Computed values

- Si2N2O [Cmc21], vacancy of N, charge +2, spin 1/2, about C1 symmetry, nucleus: Si with 1 O at 1.62 Å and 3 N at 1.71 to 1.75 Å, 2.91 Å from the atom with the most spin: r²SCAN on HSE06 geometries (remark: this charge is never the stable one; the isotropic part lacks core polarization) ²⁹Si a_iso -14.0 MHz, ²⁹Si dipolar hyperfine coupling T (A∥ = a_iso + 2T) -1.34 MHz
- clean Cu(111), surface Cu atom (bonded to H and 9 Cu, and to Si of the adsorbate; 0.1 Å above the adsorbate-free surface's top heavy atom; one of 2 alike) beside the adsorbed product of the step SiH4 → SiH3* + H*, adsorption density 1.14 nm⁻²: PBEsol ΔSCF on r²SCAN+rVV10 geometries (remark: its lab check passed, but had no case like this; the product may have lower forms) Cu 2p3/2 core-level binding energy relative to E_F (calibrated against one experimental peak) 932.95 eV, Cu 2p3/2 binding energy shift relative to the substrate peak 0.14 eV